Calculated properties

compound, space group, system, method, remark, result, measured
Na2Se3, Cmc21, -, LDA, -, hole mass (harmonic mean over directions) 0.491 m_e, -
Zn2SiGeN4, Pc, -, LDA, doubtful, hole mass (harmonic mean over directions) 1.043 m_e, -
MoSeTe, #160, "two-dimensional crystal, 1L nanosheet", LDA, -, hole mass (harmonic mean over directions) 0.843 m_e, -
In6Se5S, #8, "two-dimensional crystal, 1L nanosheet", PBE+D3(BJ), doubtful, hole mass (harmonic mean over directions) 4.202 m_e, -
GeSn2N4, #160, -, r2SCAN+rVV10, -, hole mass (harmonic mean over directions) 0.761 m_e, -
Sr2BaSi6N2O12, #147, -, WC, -, hole mass (harmonic mean over directions) 2.071 m_e, -
Si9Ge3N16, #1, -, PBE, -, hole mass (harmonic mean over directions) 1.469 m_e, -
Ga3InSe4, #8, -, PBE+D3, -, hole mass (harmonic mean over directions) 0.164 m_e, -
HfSSe, #10, "two-dimensional crystal, 1L nanosheet", rev-vdW-DF2, -, hole mass (harmonic mean over directions) 0.181 m_e, -
Al3AsP2O12, #5, -, revPBE+D3(BJ), doubtful, hole mass (harmonic mean over directions) 7.644 m_e, -
TiHf4S10, #12, -, PBE+D3(BJ), -, hole mass (harmonic mean over directions) 0.592 m_e, -
Ca2AsBr, #156, -, LDA, doubtful, hole mass (harmonic mean over directions) 1.005 m_e, -
WMo2Se3Te3, #8, -, PBE+D3(BJ), -, hole mass (harmonic mean over directions) 1.215 m_e; energy of mixing from MoSeTe and WSeTe in the R3m structure -1.830 meV/atom, -
molybdenum trioxide-II, #11, "two-dimensional crystal, N = 2 layers", r2SCAN, -, hole mass (harmonic mean over directions) 1.161 m_e, -
CdMg3O4, #215, -, r2SCAN, -, hole mass (harmonic mean over directions) 1.520 m_e, -
Sn2ZrS6, #12, "two-dimensional crystal, N = 2 layers", PBE+D3(BJ), doubtful, hole mass (harmonic mean over directions) 0.411 m_e, -
CaAl2SnO6, R-3, -, PBEsol, -, hole mass (harmonic mean over directions) 2.273 m_e; shear modulus (Hill average) 67.97 GPa; Young's modulus (Hill average) 171.7 GPa; elastic constant C11 310.3 GPa; elastic constant C12 92.56 GPa; elastic constant C13 43.25 GPa, -
boron nitride (BN), #187, "two-dimensional crystal, 1L nanosheet", GLLB-SC, -, hole mass (harmonic mean over directions) 0.807 m_e, -
CaLiH3, #221, -, r2SCAN, -, hole mass (harmonic mean over directions) 0.314 m_e, -
KCs7F8, #225, -, PBEsol, doubtful, hole mass (harmonic mean over directions) 1.761 m_e, -
AgCu3SO, #160, -, PBE, -, hole mass (harmonic mean over directions) 0.671 m_e; shear modulus (Hill average) 8.45 GPa; Young's modulus (Hill average) 24.04 GPa; highest zone-centre vibration of the computed cell 531.7 cm⁻¹; Poisson's ratio (Hill average) 0.423; longitudinal speed of sound in a polycrystal 3.361 km/s, -
ZrHf3Pb4O12, #107, -, PBE, -, hole mass (harmonic mean over directions) 0.538 m_e, -
zinc-blende cadmium sulfide, -, -, PBE, -, hole mass (harmonic mean over directions) 0.288 m_e; shear modulus (Hill average) 17.40 GPa; Young's modulus (Hill average) 47.12 GPa; elastic constant C11 66.81 GPa; elastic constant C12 47.46 GPa; elastic constant C44 25.75 GPa, "CdS (P63mc): shear modulus = 15 GPa, Young's modulus = 42 GPa; CdS (phase not stated): hole mass = 0.8 m_e (weighted average)"
Al6P2NAs3, #157, -, LDA, -, hole mass (harmonic mean over directions) 0.323 m_e; highest zone-centre vibration of the computed cell 605.1 cm⁻¹; energy of mixing from Al2PAs and Al2NAs in the P3m1 structure -40.12 meV/atom, -